Simulation summary

According to DFT (PBEsol), rock-salt InN (Fm-3m) has a density of 8.489 g/cm3, a ⟨dNN⟩ of 2.327 Å, an a of 4.654 Å and an average distance from the In site to its 6 nearest neighbors of 2.327 Å. When InN (P63mc) is measured, the density is 6.81 g/cm³ (298 K).

According to DFT-LDA, monoclinic AgAuNi4Sn4 (Pm, monoclinic) (-1.2% uniaxial strain along [010]) has a longest Ni–neighbour distance in the first coordination sphere of 2.817 Å and a mean ε_trans of 0.423 %.

At the MACE-MPA-0 (machine-learned potential) level, orthorhombic Fe2CoCu (Cmmm, orthorhombic) (remark: without LO-TO splitting) shows a highest phonon wavenumber at q = 0 (without LO–TO splitting) of 269 cm^-1.

According to DFT-LDA, tetragonal AgIn (P4/mmm, tetragonal) has a density of states within about 0.2 eV of the Fermi energy of 0.327 states/eV per atom and a ⟨vF⟩ of 12.55 10⁵ m/s.

At the DFT (PBE) level, MnWF6 (R-3) shows a V/N of 16.5 Å3/atom.

According to DFT (PBEsol), monoclinic NiVAsO6 (Cc, monoclinic) has a density of 4.136 g/cm3, a ⟨dNN⟩ of 1.719 Å, an a of 9.910 Å, a b lattice parameter of 8.844 Å, a cell length c of 5.467 Å and a conventional-cell β of 109.9 °.

At the DFT-LDA level, tetragonal MnFePt6 (P4/mmm, tetragonal) shows a density of states within about 0.2 eV of the Fermi energy of 0.885 states/eV per atom, a spin polarization P close to the Fermi level of -2.45 % and a highest spin moment of any atom of 3.762 μB.

According to DFT (PBE), tetragonal NbW2 (I4/mmm, tetragonal) has a density of states within about 0.2 eV of the Fermi energy of 0.392 states/eV per atom and a ⟨vF⟩ of 8.391 10⁵ m/s.

According to DFT (PBEsol), YAlO3 (R32) (+1.2% uniaxial strain along [1-100]) has a mean ε_trans of -0.413 %.

At the PET-OMat-S (machine-learned potential) level, hexagonal MoC (P63mc, hexagonal) shows a V/N of 12.0 Å3/atom.

According to Tersoff (force field), 6H-SiC (+3% uniaxial strain along [0001], other dimensions held) has an energy difference ΔE with respect to the unstrained lattice of 15.18 meV atom⁻¹ and a tension-positive uniaxial stress of 15.30 GPa.

According to LAK, Ag2IBr (P4/mmm) has an enthalpy of formation of -0.62 eV atom⁻¹.

According to HSE06@PBE, Cs2S3 (Cmc21) has a theoretical Eg of 2.40 eV.

At the DFT-LDA level, monoclinic TaNbAl6 (C2/m, monoclinic) (remark: doubtful: it includes the strain energy of another functional's geometry) shows an enthalpy of formation of -0.39 eV atom⁻¹.

At the DFT (PBEsol) level, AlIn2GaAs4 (P-42m) shows a V/N of 25.4 Å3/atom.

According to rev-vdW-DF2, rhombohedral InGaAsCl (R3m, rhombohedral) has a V/N of 29.0 Å3/atom.

At the HSEsol level, cubic ScBa2BiO6 (Fm-3m, cubic) (P4/mmm order with 100% unlike pairs) (remark: doubtful: it includes the strain energy of another functional's geometry) shows a configurational energy relative to the ordered P4/mmm structure containing 33% unlike pairs of -63.94 meV atom⁻¹.

According to DFT-LDA, hexagonal CdS (P-6m2, hexagonal) has an enthalpy of formation of -0.39 eV atom⁻¹. In experiments on CdS (P63mc), the formation enthalpy is -0.839 eV/atom (single crystal, 298 K).

According to PET-OMat-S (machine-learned potential), EuPt3 (Fm-3m) has an enthalpy of formation of -0.36 eV atom⁻¹.

According to DFT (PBE), tetragonal MgZnF4 (P-421m, tetragonal) has an enthalpy of formation of -2.90 eV atom⁻¹.

At the MACE-MPA-0 (machine-learned potential) level, orthorhombic HfTiSiGe (Pmm2, orthorhombic) (at 8 GPa) shows a V/N of 15.9 Å3/atom.

At the DFT (PBEsol) level, a two-dimensional crystal of ZrS2 (+4.8% uniaxial strain in its plane, at right angles to a shortest lattice vector, other dimensions held) shows an electron affinity (EA) of 5.25 eV.

At the TPSS level, TiPdGe (P4/nmm) shows a density of states within about 0.2 eV of the Fermi energy of 0.804 states/eV per atom.

According to DFT (PBEsol), hexagonal Ni6Si2Ge (P-6, hexagonal) (at 10 GPa) has a density of 8.463 g/cm3, a ⟨dNN⟩ of 2.307 Å, a distance from nickel to the closest atom in its first coordination shell of 2.267 Å and a relative volume variation of -4.692 %.